Simulation summary

When monoclinic TiGeN2O in Cc (+0.75% shear strain between [001] and [100]) is calculated with CHGNet 0.3.0+D3(BJ) (machine-learned potential), the ΔE vs. the undeformed cell is 0.046 meV per atom and the shearing stress (τ) is 0.134 GPa.

We ran DFT-PBEsol on Ge2Si in C2/m (+0.5% biaxial strain in the (010) plane) and found that its ΔE vs. the undeformed cell is 0.595 meV per atom and its half-trace of the in-plane stress tensor (compression negative) is 0.880 GPa.

We ran DFT-PBE on monoclinic ScIn7N8 in C2/m (-1% uniaxial strain along [001]) and found that its ΔE vs. the undeformed cell is 1.071 meV per atom and its uniaxial stress (tension positive) is -2.542 GPa.

When a sheet of Ge4P2BrCl (+1.5% uniaxial strain in its plane, at right angles to a shortest lattice vector) is calculated with DFT-PBEsol, the ΔE vs. the undeformed cell is 0.405 meV per atom and the uniaxial stress as force per unit width (positive for tension) is 0.564 N/m.

We ran Tersoff (force field) on monoclinic Ge2Si3 in C2/m (-1% biaxial strain in the (001) plane) and found that its ΔE vs. the undeformed cell is 2.245 meV per atom and its half-trace of the in-plane stress tensor (compression negative) is -1.736 GPa.

We ran SevenNet-l3i5+D3(BJ) (machine-learned potential) on trigonal GaAlN2 in P3m1 (+2% uniaxial strain along [0001]) and found that its ΔE vs. the undeformed cell is 4.422 meV per atom and its uniaxial stress (tension positive) is 6.515 GPa.

We ran rigid-ion Morse (force field) on ZrO2 in P42/nmc (+2% uniaxial strain along [110]) (remark: doubtful) and found that its ΔE vs. the undeformed cell is 8.497 meV per atom and its uniaxial stress (tension positive) is 12.29 GPa.

When trigonal Al2NP in P3m1 (+4.5% shear strain between [0001] and [1-100]) is calculated with DFT-PBEsol, the ΔE vs. the undeformed cell is 4.380 meV per atom and the shearing stress (τ) is 2.049 GPa.

When rhombohedral InGaPSb in R3m (-1% biaxial strain in the (0001) plane) is calculated with r2SCAN+D3(BJ)-ATM, the ΔE vs. the undeformed cell is 2.238 meV per atom and the half-trace of the in-plane stress tensor (compression negative) is -1.323 GPa.

We ran GFN1-xTB (tight binding) on orthorhombic ScTi3C4 in Cmmm (-3% biaxial strain in the (010) plane) and found that its ΔE vs. the undeformed cell is 26.75 meV per atom and its half-trace of the in-plane stress tensor (compression negative) is -15.38 GPa.

When hexagonal Mg2Pt in P6222 (+2% biaxial strain in the (10-10) plane, other dimensions held) is calculated with PET-OMat-S (machine-learned potential), the ΔE vs. the undeformed cell is 7.924 meV per atom and the half-trace of the in-plane stress tensor (compression negative) is 3.176 GPa.

We ran DFT-PBEsol on tetragonal Sr2ZrTiO6 in I4/m (+1.5% biaxial strain in the (110) plane) and found that its ΔE vs. the undeformed cell is 6.209 meV per atom and its half-trace of the in-plane stress tensor (compression negative) is 5.326 GPa.